- ErNiAl4 (space group No. 63): DFT (r2SCAN) volume per atom 16.8 Å³ per atom